DFT results

Within LDA, Sn₂ZrO₆ in P3̄1m (constrained to the ZrGe₂O₆ lattice) is found to have a calculated direct gap E_g,dir of 5.051 eV. ordered Zn₂AsI₀.₅Br₀.₅ in I4̄ (ε_biax = -0.8% in the (100) plane) was studied in GW (G0W0@HSE06), where its calculated direct gap E_g,dir equals 2.617 eV.